Simulation summary

Calculations on a sheet of HfSSe with HSE06@PBE yield an E_vac − E_VBM of 6.29 eV.
In the lab, La (α, hexagonal, P63/mmc) shows a work function of 3.5 eV. With DFT-LDA, we obtain for hcp La (10-10) (6.3 Å film) an electron work function of 3.23 eV.
Calculations on the (010) surface of gallium aluminum arsenide (Ga2AlAs3) [Imm2] (18.1 Å film) with r2SCAN+D4 yield an E_vac − E_VBM of 5.35 eV.
With PET-OMAD-S (machine-learned potential), we obtain for the (11-20) surface of calcium aluminum lead silicide (CaAl2PbSi) [P3m1] (6.5 Å film) a surface energy γ of 0.68 J/m^2.